Calculated properties

formula, theory, result
film of α-Al(110) on rhombohedral BaNiF6(11-20), r²SCAN+rVV10, shortest nearest-neighbour distance across the interface 1.69 Å; interface dipole -2.84 eV
film of monoclinic ScNbO4(010) on β-TeO3(01-12), r²SCAN+rVV10, W_sep 2.06 J m⁻²; shortest nearest-neighbour distance across the interface 1.92 Å; interface dipole -2.28 eV